Computed values

crystal	space group	system	method	remark	result
single Pt adatom at a close-packed step of Rh(100)	-	-	transition-state theory on r2SCAN+rVV10 with PBEsol's prefactor	this method missed its lab check on barriers; the program warned about an electronic state; the slab's magnetism may be an artefact	single-path hop rate of a step-attached adatom along the step foot at 25 °C 13 s⁻¹; single-path hop rate of a step-attached adatom along the step foot at 100 °C 2500 s⁻¹; single-path hop rate of a step-attached adatom along the step foot at 250 °C 1e+06 s⁻¹; single-path hop rate of a step-attached adatom along the step foot at 400 °C 2.9e+07 s⁻¹
atomic Cl adsorbed on Al-terminated D023-ZrAl3(110)	-	-	detailed balance with unit sticking on rev-vdW-DF2	this method missed its lab check on binding energies	log10 k_des(200 °C) in s⁻¹ -29.1; log10 k_des(300 °C) in s⁻¹ -21.5; log10 k_des(400 °C) in s⁻¹ -16.2
titanium disilicide	Fddd	randomly distributed Co_Ti substitutional defects, defect-to-lattice-site ratio 11.9:100, corresponding to 36% of the titanium positions	r2SCAN on PBEsol geometries	-	g(EF), electronic density of states per atom at the Fermi level 0.36 states/(eV atom)
amorphous Al2O3 on amorphous InGaZnO4	-	Al atom (bonded to 4 O at 1.74 to 1.85 Å; 3.2 Å from the defect's centre; 1.0 Å into the amorphous Al2O3 from the interface) at an O vacancy with added H (charge +3; 0.4 Å into the amorphous InGaZnO4 from the interface) in a stack	PBEsol ΔSCF on HSE06 geometries	atoms' shifts narrowly missed their lab check; one small model of the interface; includes a wider rearrangement of the stack; an unsure alignment; atoms move off their sites; the passivant doesn't stay bonded at the defect; the frozen core made Al's shifts 12% off in test molecules	core-level shift (CLS) of Al 2p from its mean binding energy inside the pristine (defect-free) amorphous Al2O3 1.27 eV; initial-state Al 2p CLS vs. the mean line of the defect-free a-Al2O3 interior 1.38 eV; final-state contribution to the Al 2p core-level shift relative to the mean line inside defect-free amorphous Al2O3 -0.11 eV
α-gallium(III) oxide	R-3c	Re_{Ga} defect	HSE06	spin-orbit coupling matters here, and is left out; less sure for a partly filled d or f shell; the host's gap may be too narrow	transition level (+4/+3) above Ev 1.31 eV; transition level (+4/+3) below Ec 3.32 eV; triple donor level (+3/+2) above Ev 1.74 eV; triple donor level (+3/+2) below Ec 2.89 eV; double donor level (+2/+1) above Ev 2.23 eV; double donor level (+2/+1) below Ec 2.41 eV
alpha-aluminum oxide	R-3c	Hf_{Al}–Ge_{Al}, charge -1, spin 1/2, about C3 symmetry, nucleus: Al with 6 O at 1.85 to 1.98 Å, 4.73 Å from the atom with the most spin, mean of 3 alike	HSE06	the isotropic part lacks core polarization	principal ²⁷Al hyperfine coupling of smallest magnitude 4.62 MHz; intermediate-magnitude principal component of A(²⁷Al) 4.70 MHz; largest-magnitude principal component of A(²⁷Al) 5.74 MHz
clean Mo(110)	-	C atom (bonded to 3 H and Al, and to Mo of the surface) of intact adsorbed AlMe2(OiPr), at a coverage of 0.89/nm²	PBEsol ΔSCF on r2SCAN+rVV10 geometries	not checked against measurements; at best metastable, as a reacted form is lower	core-level C 1s binding-energy shift (relative to C bonded to 3 H and Al in gaseous AlMe2(OiPr), 1.95 Å from its heavy neighbour, after adding the adsorbate-free surface's work function) -1.39 eV
C2H4(ads) → 2 CH2(ads) on RuAl(110) with Al/Ru termination	-	-	harmonic transition-state theory on optB88-vdW//rev-vdW-DF2	the same calculation in rev-vdW-DF2 missed its lab check on barriers	log10 of the rate constant of the forward reaction in s⁻¹ at 200 °C 0.8; log10 of the rate constant of the forward reaction in s⁻¹ at 300 °C 3.0; log10 of the rate constant of the forward reaction in s⁻¹ at 400 °C 4.5; 300 °C reverse rate constant per site at unit coverages, log10(k/s⁻¹) 4.5; log10 of the reactive uptake coefficient per gas-surface collision at T = 300 °C -2.8
(101) surface of α-cristobalite SiO2 with 4.9 Q³ silanols/nm²	-	band of the torsion of OH bonded to Si (one mode per cell) at the reacting site before the step O-MoCl4* + BEt3 → O-MoEtCl3* + BEt2Cl (earlier: MoCl5 binds at O-H and loses Cl as HCl), 1.6 nm² supercell	PBEsol	such values missed their lab check in r2SCAN+rVV10	vibrational frequency in the harmonic approximation 552 cm⁻¹
rhombohedral yttrium oxyfluoride	-	Sc_{Y} defect, under the most favourable growth conditions for the dopant, Δμ_Sc = -0.01 eV and Δμ_Y = -0.27 eV relative to the elemental phases	r2SCAN with HSE06 band edges	not checked against measurements	formation energy in the 0 charge state with the Fermi level at the valence band maximum 0.54 eV; formation energy in the -1 charge state with the Fermi level at the valence band maximum 6.64 eV; formation energy in the -2 charge state with the Fermi level at the valence band maximum 12.84 eV; ΔHf (EF = E_VBM + Eg/2) 0.54 eV
bixbyite indium(III) oxide	-	Se_{O} defect, M_tot = 1 μ_B at q = +3, M_tot = 0 μ_B at q = +2, metastable state at q = +2	HSE06	it has rearranged away from the named sites; one charge is never the lowest (negative U); from an extrapolated curve; such barriers missed their lab check, and real ones can be far lower	classical electron trapping barrier from configuration-coordinate potential energy curves, defect charge +3 before capture 0.01 eV
monoclinic ZrO2	P21/c	N on O's site next to Ta on Zr's site, charge +1, spin 1/2, on the O site with 3 Zr at a mean 2.09 Å, about C1 symmetry, nucleus: O with 3 Zr at 2.06 to 2.15 Å, 2.82 Å from the atom with the most spin	r2SCAN on HSE06 geometries	this charge is never the stable one; in a test radical the isotropic part was over 25% off the all-electron value	isotropic ¹⁷O HFCC -6.80 MHz; axial component of the ¹⁷O hyperfine tensor, (A∥ − A_iso)/2 -4.52 MHz
H2 adsorbed on Si-terminated PtSi(011) (axes b < a < c) with 5.1 H per nm² adsorbed beforehand	-	1.58 nm² surface supercell	rev-vdW-DF2	-	intramolecular H–H bond length of the adsorbed species 0.75 Å
vanadium mononitride	P-6m2	vacancy-mediated migration of Rh, substituting for V, as a complex with a vacant V site	RPBE on r2SCAN geometries	not checked against measurements; activation energies built on it missed their lab check	barrier to migration parallel to the (001) plane 2.81 eV; Em (3D), upper bound 2.81 eV; E_saddle,max (solute hops) − E_min (solute–vacancy pair) 2.74 eV
amorphous porous organosilicate (SiCOH) with a 2:3 molar ratio of methyl groups to silicon (Si27C18O45H54 structural model)	-	one NO molecule, at the top of the barrier in one periodic cell's bottleneck, closest contact 2.86 Å between N of the gas and H of the glass, opening centred 2.99 Å from the nearest atom of the undisturbed structure	r2SCAN+rVV10	the glass is a bond-switching model; the search can miss sites where the gas takes an electron or reacts; a lower path may be missing; the top is approximate, as no saddle converged	maximum guest harmonic frequency in the frozen-host approximation 1990 cm⁻¹; harmonic vibrational frequency of the guest's 2nd highest mode with the glass atoms frozen 60 cm⁻¹; 3rd highest harmonic normal-mode frequency of the gas species with the glass network fixed 50 cm⁻¹
reaction Ni(CH3CH(CH2)NC(CH3)NCH(CH3)CH3)(iPr-amd)* → Ni(iPr-amd)* + CH3CH(CH2)NC(CH3)NCH(CH3)CH3* on Ni/Si-terminated NiSi(010) (axes b < a < c)	-	iPr-amd: N,N'-diisopropylacetamidinate	harmonic transition-state theory on r2SCAN+rVV10//rev-vdW-DF2	the same calculation in rev-vdW-DF2 missed its lab check on barriers; the surface itself rearranges; no saddle, as the path falls straight to the products	log10 of the rate constant of the forward reaction in s⁻¹ at 200 °C 11.9; log10 of the rate constant of the forward reaction in s⁻¹ at 300 °C 12.0; log10 of the rate constant of the forward reaction in s⁻¹ at 400 °C 12.0
rhombohedral perovskite LAO	-	V_{Al} defect, μ_tot(q = +2) = 3 μB, μ_tot(q = +1) = 2 μB	DD-r2SCAN	the same atoms are lower as another defect; the spin is unsure; such values missed their lab check	effective phonon energy ħΩ in charge state +2, along the +2/+1 configuration coordinate 25 meV; relaxation energy in charge state +1, from the equilibrium geometry of charge state +2 1.53 eV; mean number of phonons emitted (Huang–Rhys factor) on relaxing in charge state +1 from the charge +2 geometry 46; effective phonon energy ħΩ in charge state +1, along the +2/+1 configuration coordinate 29 meV; luminescence band width at 0 K for capture of an electron by the defect with charge +2 0.55 eV
K/Nb co-doped perovskite BaTiO3 (1 K_Ba + 1 Nb_Ti per 8 f.u.)	-	single SQS realization, stress-free, space group Cm, pseudocubic a ≤ b ≤ c, single-domain, 0 K, fixed-strain (clamped) response	PBEsol	the same calculation in r2SCAN+rVV10 missed its lab check; the cell is polar, so this may be a frozen ferroelectric's response	smallest principal value of the zero-frequency dielectric tensor 43.4; intermediate principal component of the diagonalized static dielectric tensor 70.2; maximum static dielectric eigenvalue ε_max 78.4
SiO2 on (1-100)-oriented SiC (4H polytype)	-	C atom (bonded to 1 H at 1.10 Å and 3 Si at 1.86 to 1.87 Å; bonded to the added H; 1.1 Å into the 4H-SiC from the interface) at interstitial H (charge 0; spin moment 1 μB; 0.1 Å into the 4H-SiC from the interface) in a stack	HSE06 ΔSCF	atoms' shifts narrowly missed their lab check; one small model of the interface; the mean of any spin-split line	C 1s XPS chemical shift from the mean binding energy in the defect-free 4H-SiC interior 0.08 eV
amorphous Ga-Zn-O with Ga:Zn = 1:5	-	O atom (bonded to 1 Ga and 2 Zn; 3.95 Å from the defect) at interstitial H (charge +1; as a hydroxyl; nearest metals Zn at 2.4 Å, Zn at 2.4 Å, Zn at 2.5 Å, Zn at 2.6 Å and Zn at 2.8 Å)	r2SCAN	such values missed their lab check; a learned potential made the glass; includes a lasting rearrangement of the glass	electric quadrupole coupling constant C_Q of the O-17 nucleus 4.43 MHz; quadrupolar asymmetry 0.51
amorphous Ga-Zn-O with Ga:Zn = 5:1	-	O atom (bonded to 3 Ga and 1 Zn; 2.39 Å from the defect) at an O vacancy (charge 0; the missing O was bonded to 3 Ga; nearest metals Ga at 1.5 Å, Ga at 1.6 Å, Ga at 2.8 Å, Ga at 3.1 Å and Ga at 3.7 Å)	LAK on r2SCAN geometries	such values missed their lab check; a learned potential made the glass	electric quadrupole coupling constant C_Q of the O-17 nucleus 4.59 MHz
a free-standing (100) film of 6 cation layers cut from rutile (P42/mnm) GeO2	-	2×2 cell, with 5 H2O taken up on each face per 51 Å² cell	one-shot HSE06 on r2SCAN+rVV10 orbitals and geometries	the same calculation in r2SCAN+rVV10 missed its lab check	E_surf (mean of both faces, relative to the crystal and free H2O at 0 K) -0.2 J m⁻²; reaction energy per H2O taken up by the bare film (negative if exothermic) -0.804 eV
single W adatom on the Cu(111) surface whose outermost layer is one-quarter Ag	-	-	RPBE	not checked against measurements; the added element's arrangement is assumed	hopping barrier along the easiest diffusion direction 0.468 eV; surface exchange barrier 0.659 eV
neutral Lu atom interacting with a neutral Hg atom in vacuum	-	energies in the center-of-mass system, classical scattering by the repulsive branch of the lowest state identified	scalar-relativistic MP2	not checked against measurements	transport cross section at 100 eV 5.58 Å²; transport cross section at 300 eV 3.66 Å²